According to DD-RSH-CAM, cubic CaSiO3 perovskite (No. 221) has a calculated widest gap in the density of states around EF of 7.318 eV and a calculated electronic gap between occupied and empty levels of 7.318 eV.
At the MACE-MPA-0 (machine-learned potential) level, a V_Hf× center (site 1 of 2) in Hf3MnN (No. 63) (pure-element reservoirs, 30-atom supercell) shows a defect formation energy of 3.6 eV.
At the DFT-HSE06 level, a Zn_Sc center in YScPd (No. 157) (sublattice concentration 1/9) shows a substitution energy E_sub of -0.2 eV.
At the DFT (LDA) level, Ag4Te11SI4 (No. 1) (well-separated dopants) shows a calculated widest gap in the density of states around EF of 0.967 eV and a calculated electronic gap between occupied and empty levels of 0.967 eV.
At the DFT-r2SCAN level, SrNi4In2 (I4/mcm) shows a mean density of states in a window of roughly ±0.4 eV centred on EF of 0.865 states/eV per atom.
According to DFT-r2SCAN, Ga5N2P2Sb (R3m) has a lattice constant a of 3.671 angstrom, a c lattice constant of 46.35 angstrom, a ρ of 5.160 g/cm^3, a mean nearest-neighbour distance of 2.154 angstrom and a shortest interatomic distance of 1.914 angstrom.
According to DFT-PBEsol, a Br_Te center (site 2 of 5) in WMo3Se3Te5 (No. 1) (sublattice concentration 1/10) (remark: doubtful) has a total magnetic moment per cell of 0.244 μ_B and a largest atomic spin magnetic moment of 0.078 μ_B.
According to TM, a (110) slab of IrRh2Pt (No. 123) (5.7 Å thick) (remark: doubtful: it includes the strain energy of another functional's geometry) has a surface energy of 3.0 J m⁻².
According to DFT-r2SCAN, a (10-10) slab of Cu2FeAlO4 (No. 164) (7.3 Å thick) has a net magnetic moment μ of 0.6 μB per atom.
At the DFT-HSE06 level, a neutral vanadium antisite on the Mg site in Mg3VO4 (No. 221) (32-atom supercell) shows a calculated widest gap in the density of states around EF of 2.614 eV, a calculated electronic gap between occupied and empty levels of 2.614 eV, a total magnetic moment per cell of 3 μ_B and a largest atomic spin magnetic moment of 2.613 μ_B.
According to PET-MAD-S 1.6 (machine-learned potential), Cs2MgBr4 (No. 139) (remark: without LO-TO splitting) has a maximum zone-center phonon frequency (no LO-TO splitting) of 220 cm-1.
According to DFT-r2SCAN, Mg6RhAg2 (P-3m1) has a ΔEf of -0.2 eV atom⁻¹.